crystal; symmetry; system; functional; remark; ΔE_sub [eV]
Al6PAs5; Pm; Mg substituting for Al (site 5 of 6), 1 in 12; LDA; -; 1.1
Be24HfMn; C2/m; Zn_Be (site 5 of 10), site fraction 1/24; GGA-PBE; -; 0.4
MnO2; P4_2nm; P_O, site fraction 1/24; r²SCAN; doubtful: it includes the strain energy of another functional's geometry; 2.9
Al4PAs3; Pmm2; Te_As (site 2 of 2), site fraction 1/12; GGA-PBEsol; doubtful; 1.1
VCr2O6; P4_2/mnm; Bi_V, site fraction 1/4; GGA-PBEsol; doubtful; 5.7
RuCuAl2; P4/mmm; Cd substituting for Al, 1 in 16; rSCAN; doubtful: it includes the strain energy of another functional's geometry; 1.8
MgAl2O4; Imma; Zn substituting for Al (6-fold site), 1 in 8; r²SCAN; -; 6.2
C15 ScIr2; Fd-3m; Mg_Sc, site fraction 1/8; GGA-PBE; -; 1.5
Pt5TlSi; P4/mmm; In substituting for Tl, under +2.25% of biaxial strain in the (001) plane (on the ordered crystal's own axes), 1 in 4; LDA; doubtful: it includes the strain energy of another functional's geometry; -1.3
La3Si2; P4/mbm; As_Si, site fraction 1/12; GGA-PBEsol; -; -1.3
Sr2H3I; P-3m1; Se_I, site fraction 1/4; GGA-PBE; doubtful; 1.0
AgLi5AlSn; R3m; Mg_Ag, site fraction 1/4; GGA-PBE; doubtful: it includes the strain energy of another functional's geometry; 0.2
WMoTe4; P-6m2; Se_Te (next to 3 W), site fraction 1/16; LDA; doubtful: it includes the strain energy of another functional's geometry; -0.7
Cd2Be3S4Te; Cm; As substituting for S (site 1 of 4), 1 in 12; MACE-MPA-0 (machine-learned potential); -; 2.2
Ge3Si; P3m1; Al_Si, site fraction 1/9; GGA-PBEsol; -; 0.2
rock-salt SnP; -; Ni_P, site fraction 1/16; GGA-PBEsol; -; 0.4